With r2SCAN, we obtain for TaRhAu in I4mm, #107 (-1.2% biaxial strain in the (001) plane) a strain normal to the (001) plane of 1.238 %. With HSE06, we obtain for LiHg2GaSe4 in I-4, #82 a calculated smallest direct gap of 1.488 eV and a hole mass (harmonic mean over directions) of 0.327 m_e.